Computed values

Within HSE06-D3(BJ)//r²SCAN+rVV10, the reaction [C6H7N]* + HfCl4 → [C6H7N]·HfCl4 at a full inhibitor layer of aniline (bound by aniline → aniline*; 3.3 per nm²), less one molecule per cell, on amorphous HfO2 surface with 6.7 F atoms per nm² (surface cell area 1.19 nm²) (remark: not checked against measurements; one patch of a glass that a learned potential made; the slab has a lower form) is found to have an energy of the transition state with respect to the separated reactants of -0.36 eV, an E_TS − E_IS, with the adsorbed state as initial state (IS) of 1.29 eV, a ΔE_rxn (separated reactants → adsorbed products) of -0.86 eV and a reaction energy to the fully separated products, referenced to the separated reactants of 0.67 eV.